rMS-RPBEl gives Mg4PdTl (I422, #97) an E_form of -0.25 eV per atom.
vdW-DF3-opt2 gives SrCu2SiSe2Te2 (C2) an E_form of -0.55 eV per atom.